| Crystal | Space group | System | Method | Remark | WF [eV] | experiment |
|---|---|---|---|---|---|---|
| hcp elemental silver(0001) slab | P6_3/mmc | 7.1 Å thick film | r2SCAN | doubtful | 4.5 | Ag (Fm-3m): work function = 4.52 eV |
| nickel arsenide | - | thin film exposing the (11-20) face, ~7 Å thick | PBEsol | - | 5.0 | - |
| cobalt ditelluride | P-3m1 | two-dimensional structure, 1-layer | PBE+D2 | - | 4.9 | - |
| BaNi2As2 | C2/m | (001) surface, 7.9 Å film | PBEsol | - | 4.0 | - |
| Nb2W2MoS10 | - | Se substituting for S (site 4 of 5) in a sheet, 1 in 20 | LDA | - | 6.0 | - |
| TaW | Cmmm | (010) surface, 9.1 Å film | PBEsol | - | 4.8 | - |
| HfZrSe2Te2 | Pm | sheet, 1 layer | PBE+D3(BJ) | - | 4.8 | - |
| Zn2Th3La(110) slab | Fmm2 | 7.3 Å thick film | r2SCAN | - | 3.1 | - |
| Mo3TaN4(10-10) slab | P-3m1 | 12.3 Å thick film | r2SCAN | - | 4.7 | - |
| Mn2Sc Laves phase(10-10) slab | - | 8.4 Å thick film | RPBE | doubtful | 2.6 | - |
| monoclinic CoGe | C2/m | (100) surface, 11.4 Å film | PBEsol | - | 4.6 | - |
| NbTaHfC3(010) slab | Imm2 | 6.7 Å thick film | PBE | - | 3.5 | - |